{"formula": "Ni5SnSb", "sg": "No. 123", "case": "using the Pt5SnSb cell parameters", "xc": "r2SCAN", "basal-plane ρe-ph at 300 K [uOhm cm]": 50.12, "c-axis ρe-ph at 300 K [uOhm cm]": 33.65, "electron-phonon coupling parameter": 0.375, "electron mean free path at 300 K [nm]": 3.942}
{"formula": "K2Cd2OSe2", "sg": "C2/m", "case": "+1.5% biaxial strain in the (010) plane", "xc": "MS-PBEl", "calculated energy gap [eV]": 1.61}
{"formula": "Ba2ZnCu", "sg": "No. 123", "case": "using the Ba2AuCu cell parameters", "xc": "HSE06", "calculated energy gap [eV]": 0.00}
{"formula": "CsKIn2O2", "sg": "No. 8", "case": "+2.4% shear, axes [001] and [010]", "xc": "HSE06", "lowest zone-centre optic mode frequency (negative when imaginary) [cm^-1]": 50.26}
{"formula": "Cs2NaCdF6", "sg": "No. 225", "case": "ε_biax = +2.4% in the (001) plane", "xc": "PBEsol", "remark": "without LO-TO splitting", "ω_max(Γ) [cm^-1]": 407}
{"formula": "CsCdSb", "sg": "No. 129", "xc": "r2SCAN+SOC", "D(E) averaged from about 0.2 eV below to about 0.2 eV above EF [states/eV per atom]": 0.077}
{"formula": "Sc3N2", "sg": "No. 164", "case": "under biaxial strain of +1.5% in the (0001) plane, other dimensions fixed", "xc": "r2SCAN", "remark": "without LO-TO splitting", "ω_max(Γ) [cm^-1]": 523}
{"formula": "YAgPb2S4", "sg": "No. 10", "xc": "r2SCAN+rVV10+SOC", "heat of formation [eV per atom]": -1.07}
{"formula": "LaNiGe2", "sg": "No. 166", "xc": "HSE12s", "lowest zone-centre optic mode frequency (negative when imaginary) [cm^-1]": 121.4}
{"formula": "W3VC2Si2", "sg": "No. 156", "xc": "MS0", "volume [Å³/atom]": 12.3}
{"formula": "V3Ag4", "sg": "No. 191", "xc": "LDA", "volume [Å³/atom]": 14.7}
{"formula": "As2S5", "sg": "Fdd2", "xc": "PBEsol", "unit-cell edge length a [Å]": 10.55, "b-axis lattice constant [Å]": 22.46, "c [Å]": 6.436, "density ρ [g/cm^3]": 2.703, "mean nearest-neighbor separation [Å]": 2.147}
{"formula": "IrPdAl4", "sg": "No. 12", "xc": "r2SCAN", "mean distance between the palladium site and the 12 closest atoms [Å]": 2.746}
{"formula": "V3C4", "sg": "Immm", "xc": "WC", "remark": "doubtful: it includes the strain energy of another functional's geometry", "heat of formation [eV per atom]": 0.31}
{"formula": "Bi2AsN", "sg": "No. 123", "xc": "PBEsol", "incompressibility [GPa]": 88}
{"formula": "ZrSnO4", "sg": "Cmmm", "xc": "r2SCAN", "volume [Å³/atom]": 12.6}
{"formula": "Nb2IrPt5", "sg": "No. 139", "xc": "HSE06", "heat of formation [eV per atom]": -0.66}
{"formula": "Mg2CuGaSe4", "sg": "No. 121", "xc": "r2SCAN", "C33 [GPa]": 79.86, "C44 [GPa]": 29.54, "isotropic Poisson ratio (VRH)": 0.328, "speed of sound (longitudinal, polycrystalline) [km/s]": 4.507, "polycrystalline shear wave velocity [km/s]": 2.283, "θD^el [K]": 264.2}
{"formula": "La3Bi6SbAs2", "sg": "No. 12", "xc": "r2SCAN", "D(E) averaged from about 0.4 eV below to about 0.4 eV above EF [states/eV per atom]": 0.545, "highest zone-center phonon frequency of the computed cell [cm^-1]": 132.1, "ΔH_mix relative to LaBi2Sb (P4/mmm) and LaBi2As (P4/mmm) [meV/atom]": 0.620}
{"formula": "Cd6Te5Se", "sg": "No. 8", "case": "ε_biax = +0.75% in the (010) plane", "xc": "PBEsol", "volume [Å³/atom]": 33.4}
{"formula": "SrIr2In2", "sg": "No. 139", "xc": "BEEF-vdW", "C33 [GPa]": 145.2, "C44 [GPa]": 29.16, "isotropic Poisson ratio (VRH)": 0.355, "speed of sound (longitudinal, polycrystalline) [km/s]": 3.556, "polycrystalline shear wave velocity [km/s]": 1.687, "θD^el [K]": 197.4}
{"formula": "CaGe3S4", "sg": "No. 6", "case": "under biaxial strain of +2.4% in the (010) plane, other dimensions fixed", "xc": "rVV10", "strain energy Es [meV/atom]": 7.375, "average in-plane stress (tensile positive) [GPa]": 2.035}
{"formula": "InAl4PAs4", "sg": "No. 160", "xc": "PBEsol", "calculated smallest valence-to-conduction band gap at the same k-point [eV]": 1.040}
{"formula": "K2PtSeS", "sg": "No. 15", "xc": "rev-vdW-DF2", "polycrystalline shear modulus in the Voigt-Reuss-Hill approximation [GPa]": 18.13, "Young's modulus (Voigt–Reuss–Hill average) [GPa]": 46.43, "highest zone-center phonon frequency of the computed cell [cm^-1]": 302.5, "ΔH_mix relative to K2PtSe2 (Immm) and K2PtS2 (Immm) [meV/atom]": 8.778, "isotropic Poisson ratio (VRH)": 0.280, "speed of sound (longitudinal, polycrystalline) [km/s]": 3.455}
{"formula": "SrCrF6", "sg": "R-3", "xc": "PET-OMat-S (machine-learned potential)", "remark": "doubtful: it relaxed to a cell whose proportions differ from the given one's by over 8%; without LO-TO splitting", "ω_max(Γ) [cm^-1]": 613}
{"formula": "ordered Ge0.125Si0.875", "sg": "No. 35", "xc": "MACE-MPA-0 (machine-learned potential)", "volume [Å³/atom]": 21.8}
{"formula": "Ti8Mo2CuNi", "sg": "I4/mmm", "xc": "r2SCAN+rVV10", "volume [Å³/atom]": 15.3}
{"formula": "AuIn", "sg": "No. 221", "xc": "optB88-vdW", "volume [Å³/atom]": 21.8}
{"formula": "ZrPtGa", "sg": "No. 194", "xc": "PET-OMat-S (machine-learned potential)", "lowest zone-centre optic mode frequency (negative when imaginary) [cm^-1]": 35.83}
{"formula": "ZrPt2S5Se", "sg": "No. 156", "xc": "r2SCAN+D3(BJ)", "heat of formation [eV per atom]": -0.95}
{"formula": "Ca2AlVO6", "sg": "No. 225", "xc": "N12", "calculated energy gap [eV]": 1.14}
{"formula": "In2NP", "sg": "No. 156", "case": "at 1.5 gigapascals", "xc": "PBEsol", "lowest zone-centre optic mode frequency (negative when imaginary) [cm^-1]": 29.14}